Simulation summary

As2O6Tl [P-31m]
functional: HSE
electronic permittivity: 3.91
refractive index: 1.98
birefringence: 0.033
reflectance below the gap: 0.108
electronic polarisability: 13.5 Å³ per formula unit

Ge2In2O7 [Fd-3m]
functional: HSE
electronic permittivity: 4.08
refractive index: 2.02
birefringence: 0.000
reflectance below the gap: 0.114
electronic polarisability: 14.0 Å³ per formula unit

Rb2Li2SiO4 [P-1]
functional: HSE
electronic permittivity: 2.56
refractive index: 1.60
birefringence: 0.020
reflectance below the gap: 0.053
electronic polarisability: 10.4 Å³ per formula unit

Ga2GeS6Sn [Fdd2]
functional: r2SCAN and r2SCAN+rVV10
electronic permittivity: 6.16
refractive index: 2.48
birefringence: 0.263
reflectance below the gap: 0.181
electronic polarisability: 35.6 Å³ per formula unit
highest polar longitudinal frequency: 423 cm-1